Q: What does transition-state theory on HSE06-D3(BJ)//r²SCAN+rVV10 (no better than guessing on published processes) give for the initial uptake of GeH4 with no inhibitor on Si0.5Ge0.5(100)-(2×1), with one H on each dimer atom versus amorphous SiO2 with 4.1 OH per nm² (precursor at 10 Pa) (remark: r2SCAN+rVV10 missed its lab check on sticking probabilities; first steps on ideal surfaces, not a film's selectivity; one patch of a glass that a learned potential made; the reference surface relaxed to a lower form; the slab has a lower form; this approach missed its lab check on selectivity)?
A: The log10 of the uptake rate on H-terminated SiGe over that on SiO2 (400 °C) is -1.2, the log10 of the uptake rate on H-terminated SiGe over that on SiO2 (500 °C) is -0.9 and the log10 of the uptake rate on H-terminated SiGe over that on SiO2 (600 °C) is -0.6.